## NbTaLi₂O₆ (space group C2)
DFT (PBEsol) results
remark: doubtful: the cell and its end members may not have kept one structure
excess enthalpy over a mechanical mixture of C2/m LiNbO₃ and C2/m LiTaO₃: 0.690 meV atom⁻¹